DFT results

ordered Ta0.75Nb0.25S2, freestanding sheet | SevenNet-l3i5 (machine-learned potential) (remark: doubtful: the cell and its end members may not have kept one structure) | E_mix (reference: TaS2 and NbS2 sheets of the same type): -2.048 meV/atom